Computed values

| Crystal | Space group | Case | Theory | Surface energy [J m-2] | experimental value |
|---|---|---|---|---|---|
| Ni2FeOsO6 (nickel iron osmium oxide) | R3 | (0001) surface plane | r²SCAN+U | 1.23 | - |
| hafnium mononitride (HfN) | P63/mmc | (10-12) surface plane | r2SCAN | 2.09 | - |
| niobyl phosphate (NbO(PO4)) | P-1 | (110) surface plane | r2SCAN | 0.47 | - |
| magnesium metaborate (MgB2O4) | P21/c | (010) surface plane | r2SCAN | 1.18 | - |
| (111) intermetallic Mn2CoAl surface | F-43m | - | r2SCAN | 2.41 | - |
| (110) intermetallic YZr2NbFe8 surface | P-4m2 | - | r²SCAN+rVV10 | 2.56 | - |
| (110) CoPd5SiB surface | Pmc21 | - | r2SCAN | 1.57 | - |
| Nb4BN2 | Cmcm | (131) surface | r2SCAN | 2.22 | - |
| BaRu2O6 | P-31m | (10-11) surface | r2SCAN | 0.75 | - |
| copper niobium sulfide (Cu3NbS4) | I-4 | (105) surface plane | r2SCAN | 0.40 | - |
| Mn2FeO3 (manganese iron oxide) | Ibam | (100) surface plane | r2SCAN | 0.79 | - |
| FeRu2B (iron ruthenium boride) | P63/mmc | (21-30) surface plane | r2SCAN | 2.81 | - |
| (610) β-tellurium dioxide surface | - | - | r2SCAN | 0.19 | - |
| (112) intermetallic Fe4CoPt2Ga surface | P4/mmm | - | r2SCAN | 1.83 | - |
| (101) intermetallic Co2Be surface | I4/mmm | - | r2SCAN | 2.72 | - |
| Re3B (rhenium boride) | R-3c | (01-12) surface plane | r2SCAN | 2.36 | - |
| (10-12) intermetallic Ti3MoMn6Al2 surface | P3m1 | - | r2SCAN | 2.20 | - |
| (110) intermetallic La6CoIn2 surface | I4/mmm | NM calculation | r2SCAN | 0.59 | - |
| Ni11IrTa6Te12 (nickel iridium tantalum telluride) | Cm | (100) surface plane, NM calculation | r²SCAN+rVV10 | 0.20 | - |
| MgZn2Se3 (magnesium zinc selenide) | Cmc21 | (310) surface plane | r2SCAN | 0.41 | - |
| HfOs3B (hafnium osmium boride) | Pm-3m | (111) surface plane | PBEsol | 3.05 | - |
| (21-30) intermetallic FeCuGa surface | P63/mmc | - | r2SCAN | 1.71 | - |
| PrH3 | C2/m | (100) surface | PBEsol | 0.91 | - |
| (001) Ruddlesden-Popper Sr3Mo2O7 surface | I4/mmm | - | r2SCAN | 0.84 | - |
| (100) C15 YNi2 surface | - | NM calculation | r2SCAN | 1.57 | - |
| BaCdO2 (barium cadmium oxide) | P4/mmm | (102) surface plane | r2SCAN | 0.62 | - |
| (110) intermetallic LuTaRu4Sn2 surface | I41/amd | - | r2SCAN | 2.09 | - |
| (10-10) α-boron trioxide surface | P3121 | - | r2SCAN | 0.63 | B2O3 (phase not stated): mean surface energy = 0.096 J/m² (solid) |
| (0001) Rb2BaTe2O8 surface | R-3m | - | r2SCAN | 0.25 | - |
| (121) MgSc2NbO5N surface | P1 | - | r2SCAN | 1.53 | - |
| Zr2Nb2C3 (zirconium niobium carbide) | C2/m | (31-1) surface plane | r2SCAN | 2.03 | - |
| barium sulfate (BaSO4) | I-4 | (312) surface plane | r2SCAN | 0.52 | - |